{"formula": "TiPd7", "sg": "Fm-3m", "case": "+3% biaxial strain in the (001) plane, other dimensions held", "xc": "SCAN+rVV10", "density of states within about 0.2 eV of the Fermi energy [states/eV per atom]": 1.081}